Simulation summary

Crystal & Symmetry & Theory & Result \\
\hline
MnRhCuSn & F-43m & r2SCAN & mean Bader effective charge Q_B of Mn 0.77 e; mean Bader effective charge Q_B of Rh -1.01 e; mean Bader effective charge Q_B of Cu -0.13 e; mean Bader effective charge Q_B of Sn 0.36 e \\
NpO8I2 & P2_1/c & r2SCAN+rVV10 & main component V_zz of the EFG tensor at I -57.8 ×10²¹ V/m²; EFG asymmetry (I) 0.33; I NQCC (absolute value) 961 MHz; highest nuclear quadrupole resonance frequency of iodine 282 MHz \\
C30H28N6NiO4S2 & P-1 & r2SCAN+rVV10 & density-of-states mass of conduction electrons 5.4 mₑ; N_c at 300 K 3.2e+20 per cm³; energy separation to the next conduction band 0.24 eV; m_h* 22 mₑ; hole DOS mass m_dh 10 mₑ; valence band effective density of states N_v at 300 K 8e+20 per cm³ \\
Ba6SbI5 & C2/m & r2SCAN+rVV10 & main component V_zz of the EFG tensor at Sb 0.56 ×10²¹ V/m²; EFG asymmetry (Sb) 0.35; Sb NQCC (absolute value) 7.33 MHz; highest nuclear quadrupole resonance frequency of antimony 2.15 MHz \\
PdSbTe3 & C2/m & HSE06 & theoretical energy band gap 0.0 eV \\
UY2Cs3Se6 & C2/m & r2SCAN+rVV10 shifted to the HSE06 gap & principal refractive index at 589 nm (34° from b) 2.10; n (λ = 589 nm, E at 34° to a) 2.11; RI (λ = 589 nm, ⊥ ab plane) 2.20 \\
Ru2ScSi2 & I4/mmm & r2SCAN & resistivity–mean free path product along the worst axis 15.0 ×10⁻¹⁶ Ω m² \\
AcKTe2 & P6_3/mmc & r2SCAN+SOC & SOC-corrected r2SCAN band gap 1.95 eV \\